Computed values

* (101) surface of α-cristobalite SiO$_{2}$ with 4.9 Q³ silanols per nm², reaction Sn-O-H* + ZrCl4 → Sn-O-ZrCl3* + HCl (next cycle's ligand exchange; following O-H* + SnCl4 → O-SnCl3* + HCl and then O-SnCl3* + H2O → O-SnCl2(OH)* + HCl and then O-SnCl2(OH)* + H2O → O-SnCl(OH)2* + HCl and then O-SnCl(OH)2* + H2O → O-Sn(OH)3* + HCl; the grafted Sn is bonded to one O and one OH of the surface), 1.63 nm² cell: transition-state theory on RPBE//r2SCAN+rVV10 (remark: r2SCAN+rVV10 missed its lab check on barriers; a lower path may exist; the starting surface has a lower form) log10(k/s⁻¹) from the adsorbed state at 100 °C 1.0, log10(k/s⁻¹) from the adsorbed state at 200 °C 3.6, log10(k/s⁻¹) from the adsorbed state at 300 °C 5.3, log10(k/s⁻¹) from the adsorbed state at 400 °C 6.6
* β-Si3N4(0001) with 6.0 NH2 and 6.0 NH per nm², etch step (*N)2(*NH)Si(SH) + HF(g) + H2O(g) → (*N)2(*NH)SiF + H2O(g) + H2S(g) (HF replacing SH, with H2O as the proton's relay), 1.50 nm² cell: transition-state theory on HSE06-D3(BJ)//r2SCAN+rVV10 with a CCSD(T) cluster correction (remark: r2SCAN+rVV10 missed its lab check on barriers; a barrierless path may exist; a higher saddle may lie on the way) log10(k/s⁻¹) for barrier crossing from the adsorbed state at 25 °C -23.9, log10(k/s⁻¹) for barrier crossing from the adsorbed state at 250 °C -8.0, log10(k/s⁻¹) for barrier crossing from the adsorbed state at 600 °C 0.5